With GGA-PBEsol, we obtain for the band of the O-H stretch of weakly hydrogen-bonded OH bonded to Si (one mode per cell) at the reacting site before the step O-MoOCl3* + H2S → O-MoOCl2(SH)* + HCl (earlier: MoOCl4 binds at O-H and loses Cl as HCl) on hydroxylated (101) face of α-cristobalite SiO2 with 4.9 OH nm⁻² present as single silanols (1.6 nm² cell) (remark: such values missed their lab check in r2SCAN+rVV10) a harmonic frequency ω of 3668 1/cm.
Calculations on a Zn atom (bonded to 4 O; 3.96 Å from the defect) at an O vacancy (charge 0; the missing O was bonded to 2 Ga and 1 Zn; nearest metals Ga at 1.4 Å, Zn at 1.9 Å, Ga at 2.0 Å, Ga at 3.3 Å and Ga at 3.4 Å) in a-GaZnO (Ga:Zn = 1:1) with r²SCAN (remark: not checked against measurements; a learned potential made the glass; with the core hole its sign may differ) yield an initial-state Zn 1s core-level binding energy shift relative to the Zn average in the defect-free film of -0.50 eV and an initial-state ΔBE(Zn 1s) vs. the same atom without the defect of -0.08 eV.
With r2SCAN-D4/SMD//B3LYP-D4, we obtain for the aqueous cleavage of the In-N bond of In(OH)F(H2O)-NHIn(OH)2(H2O) (a cluster model of InN) by F⁻ (3 further explicit waters, etchant at 1 mol/L, a path on which the metal first binds the new group) (remark: this method missed its lab check; the change with temperature is unreliable; the metal has fewer neighbors than in many solids, so may react far more easily than its film; the metal may hold too few waters; ωB97M-V's barriers on metals are below measured ones; forms with a further bridge, which can be much lower, were left out) a log10 of the Eyring rate constant per bond (s⁻¹) at 80 °C and 1 M etchant of 2.8.
With r²SCAN, we obtain for rock-salt GaN co-doped with 8.33 at.% Be and 8.33 at.% Ge (cation basis) (stress-free, one quasi-random Ga40Be4Ge4N48 cell) (remark: the same calculation in r2SCAN+rVV10 missed its lab check) an energy referenced to the wurtzite polymorph of 921.1 meV per formula unit.
Calculations on an interface-adjacent H interstitial in the SiO2/GaN(1-100) heterostructure (3.5 Å into the amorphous SiO2 from interface 2, bonded to 1 O at charge +1, bonded to 1 Si at charge -1, Fermi level at the VBM of GaN, against H2 molecules) with HISS (remark: one site in one model; not checked against measurements) yield an E^f (q = 0) of 2.33 eV and an E^f (q = -1) of 4.18 eV.
Calculations on SiH2I2 on the bare In2O3(111) surface, bixbyite structure (coverage 0.56 per nm², intact) with r2SCAN+rVV10 (remark: not checked against measurements; at best metastable, as a reacted form is lower in r2SCAN+rVV10) yield a binding energy to the surface (negative if bound) of -1.15 eV.
With HSE, we obtain for Ca on Al's site next to a vacancy of N in wurtzite AlN [P63mc] (charge +1, spin 1/2, about Cs symmetry, nucleus: N with 4 Al at 1.85 to 1.93 Å, 1.85 Å from the atom with the most spin, mean of 2 alike) a p contribution to the site's PAW-sphere spin magnetisation of 0.013 electrons.
Calculations on the reaction O-H* + Fe(iPr-amd)2 → O-Fe(iPr-amd)* + HiPr-amd (first ligand exchange; iPr-amd = N,N'-diisopropylacetamidinato) on hydroxylated monoclinic HfO2(-111), with 2.3 terminal OH and 2.3 bridging OH per nm² (1.31 nm² cell) with RPBE//r2SCAN+rVV10 (remark: not checked against measurements) yield an adsorption energy before reaction (negative if bound) of 1.87 eV, a net reaction energy including product desorption, from separated reactants to separated products of -0.11 eV, an E_rxn at the most stable site found (separated products vs. separated reactants) of 0.70 eV, an energy of the adsorbed products relative to the separated reactants, before desorption of 1.44 eV and an energy required to desorb the gaseous product of -1.54 eV.
With r²SCAN, we obtain for a Ga atom (neighbours O at 1.86, 1.94, 1.95 and 2.01 Å; H at 1.71 Å; nearest metal Zn at 2.87 Å; 1.71 Å from the defect) at an O vacancy holding one H (charge -1; as H on metal; the missing O was bonded to 2 In and 1 Ga; nearest metals Ga at 1.6 Å, In at 1.6 Å, In at 2.8 Å, Ga at 3.2 Å and Zn at 3.5 Å) in In-Ga-Zn oxide (amorphous, 2:1:2 metal atomic ratio) (remark: not checked against measurements; a learned potential made the glass; it may ionize in a larger cell; metals trap two of the electrons, and in HSE06 such forms are almost never as stable as charge +1; without the cell's charged background, about 0.2 eV higher per unit of positive charge; with the core hole its sign may differ) an initial-state Ga 1s core-level binding energy shift relative to the Ga average in the defect-free film of -0.03 eV and an initial-state ΔBE(Ga 1s) vs. the same atom without the defect of -0.11 eV.
With r2SCAN+rVV10, we obtain for the band of the O-H stretch of OH bonded to Ga (4 modes per cell) at the reacting site before the step O-H* + SiMe3(NMe2) → O-SiMe3* + HNMe2 on GaAs(110) with 1 ML OH atop surface Ga and 1 ML H atop surface As (one per site) (1.4 nm² cell) a harmonic band position averaged over modes with intensities as weights of 3778 1/cm, a 0→1 transition wavenumber (Morse oscillator estimate) of 3591 1/cm and an ω_harm (D in place of H) of 2750 1/cm.
Calculations on antipolar Pbca-HfO2 with 3.12% of the host cations replaced by lanthanum and 3.12% by phosphorus (stress-free, one quasi-random Hf30LaPO64 cell) with LDA (remark: not checked against measurements) yield a shortest edge length of the pseudo-cubic unit cell of 4.966 Å, an intermediate axis length of the pseudocubic unit cell of 5.039 Å and a largest of the three pseudocubic cell lengths of 5.201 Å.
With ωB97X-D3(BJ), we obtain for the gas-phase ligand exchange Ti(CH3)2Cp2 + SiH3N(CH3)2 → Ti(N(CH3)2)(CH3)Cp2 + SiH3CH3 an activation entropy at 298 K and 1 bar relative to the separated reactants on the singlet surface of -241.7 J/(mol K) and a ΔZPE‡ (singlet, relative to separated reactants) of 20.7 kJ mol⁻¹.